Computed values

According to HSE06 ΔSCF on r2SCAN+rVV10 geometries, a surface O atom (bonded to H and Al, and to Mg of the adsorbate; 0.2 Å below the adsorbate-free surface's top heavy atom) beside intact adsorbed MgCp2 on amorphous Al2O3 with 7.2 OH per nm² (coverage 0.90 per nm²) (remark: its lab check passed, but had no case like this; one small patch, and a learned potential made the glass; the surface is metastable, as it has a lower form; partly dissociated, with a bond stretched by over 18%; a bond of the surface opens) has a core-level O 1s binding energy (from the vacuum level of the adsorbate-free surface, calibrated to one measured line) of 536.77 eV and a core-level O 1s binding-energy shift (relative to the substrate's own line) of 0.78 eV.
At the r2SCAN level, an O atom (neighbours Ga at 1.79 Å (which has 4 O), Zn at 1.91 Å (4 O), In at 2.16 Å (4 O); 3.14 Å from the defect) at an O vacancy holding one H (charge -1; as H on metal; the missing O was bonded to 1 In and 2 Ga; nearest metals Ga at 1.8 Å, Ga at 1.8 Å, In at 2.1 Å, Ga at 3.6 Å and Ga at 3.6 Å) in In-Ga-Zn oxide (amorphous, 2:3:1 metal atomic ratio) (remark: not checked against measurements; a learned potential made the glass; it may ionize in a larger cell; metals trap two of the electrons, and in HSE06 such forms are almost never as stable as charge +1; without the cell's charged background, about 0.2 eV higher per unit of positive charge; with the core hole its sign may differ) shows an initial-state O 1s binding-energy shift (relative to its element's mean in the defect-free film) of -0.52 eV and an initial-state O 1s binding-energy shift (relative to the same atom without the defect) of -0.91 eV.
At the DD-PBE0 on HSE06 geometries level, Zn on Si's site next to interstitial Cu in diamond cubic Si (Fd-3m) (charge +1, spin 1, about C3v symmetry, nucleus: Si with 4 Si at 2.36 to 2.37 Å, 3.79 Å from the atom with the most spin, mean of 6 alike) (remark: the ground state is unsure; probably depends on the cell's size; the isotropic part lacks core polarization) shows an isotropic ²⁹Si hyperfine coupling a of -3.85 MHz and an axial ²⁹Si hyperfine coupling b (A∥ = a + 2b) of -2.04 MHz.
According to DLPNO-CCSD(T)/CBS//B3LYP-D4 plus ωB97M-V/SMD solvation with no outer waters, the reaction of [Bi(H2O)8]³⁺ with NO3⁻ in water to give [Bi(NO3)(H2O)7]²⁺ and H2O (ligand, in any protonation state: nitrate) (remark: the same calculation in ωB97M-V/SMD missed its lab check; the method's mean absolute error on like measurements is 9.5 log units) has a log10 of the binding constant at 25 °C of 3.6.
At the r2SCAN+rVV10 level, the reaction [C2H3O2]* + HfCpCl3 → Cl* + [C2H3O2]Hf(C5H5)Cl2* (HfCpCl3 = trichloro(cyclopentadienyl)hafnium) at a full inhibitor layer of acetic acid (bound by AcOH → C2H3O2* + ½ H2; 7.6 per nm²) on clean ruthenium (0001) surface (lateral cell area: 1.57 nm²) (remark: not checked against measurements; a higher saddle may lie on the way) shows a transition-state energy (relative to the separated reactants) of 1.92 eV and an activation barrier (from the adsorbed state) of 2.37 eV.
At the rev-vdW-DF2 level, the reaction AlH(N(CH3)2)2* → AlH(N(CH3)2)* + N(CH3)2* on Al-terminated γ-TiAl(110) (remark: this method puts whole depositions too far uphill) shows a reaction energy (each species adsorbed separately) of 0.33 eV.
At the r2SCAN-D4/SMD//B3LYP-D4 level, the aqueous cleavage of the Si-O bond of Si(OH)3-OGe(OH)3 (a cluster model of SiGe's oxide) by water (3 further explicit waters, in pure water, associative path) (remark: this method missed its lab check; the change with temperature is unreliable) shows a log10 of the Eyring rate per bond in s⁻¹ (80 °C, in pure water) of 2.1 and a log10 of the Eyring rate per bond in s⁻¹ (160 °C, in pure water) of 1.9.
According to r2SCAN+rVV10, adsorbed CO2 on β-Ga2O3(010) after fluorination to 2.9 terminal plus 8.7 bridging F per nm² (coverage 0.73 × 10¹⁴ cm⁻², molecular state) (remark: not checked against measurements; the surface is metastable, as it has a lower form) has an adsorption energy (negative if bound) of -0.67 eV.
At the rev-vdW-DF2 level, cyclo[CH2CH2CH2CH2CH2](ads) on TaSi2(10-12), Si-terminated (remark: this method missed its lab check on binding energies) shows a harmonic free energy of adsorption at 10 Pa (200 °C) of 0.70 eV, a harmonic free energy of adsorption at 10 Pa (300 °C) of 0.92 eV and a harmonic free energy of adsorption at 10 Pa (400 °C) of 1.14 eV.
At the HSE06-D3//r2SCAN+rVV10 level, WF6 adsorbed on amorphous SiO2 with 2.1 OSiMe3 and 2.1 OH per nm² (coverage 0.69 per nm², intact) (remark: not checked against measurements; distant slab atoms move, so it may depend on the cell's size; one small patch, and a learned potential made the glass; the surface is metastable, as it has a lower form) shows an adsorption energy (negative if bound) of -0.48 eV.
According to r2SCAN, a Mg substitutional on Zr (Mg_{Zr}) in rock-salt zirconium nitride (remark: not checked against measurements) has a relaxation volume of -2.8 Å³, a slope of the formation energy with tensile biaxial strain in the (001) plane of 72 meV/% and a slope of the formation energy with tensile strain under uniaxial stress along [100] of 30 meV/%.
At the LAK on r2SCAN geometries level, a Zn atom (bonded to 4 O; 3.83 Å from the defect) at an O vacancy (charge 0; the missing O was bonded to 1 In, 1 Ga and 2 Zn; nearest metals Ga at 1.4 Å, Zn at 1.4 Å, In at 2.5 Å, Zn at 2.7 Å and Zn at 3.4 Å) in In-Ga-Zn oxide (amorphous, 1:3:2 metal atomic ratio) (remark: such values missed their lab check; a learned potential made the glass) shows a quadrupole coupling C_Q of ⁶⁷Zn of 9.4 MHz.